Computed values

- Pr2Te4O11 (space group C2/c): r2SCAN shifted to the HSE06 gap (remark: 4f levels left out) photon energy hν at the 1 per micron onset of direct absorption 4.85 eV, theoretical E_onset − Eg 0.18 eV, photon energy hν at the 10 per micron onset of direct absorption 4.97 eV, direct contribution to the absorption coefficient at 589 nm 0.00 per μm, ideal solar cell efficiency for a 0.5 μm thick absorber with direct absorption only 0.0 %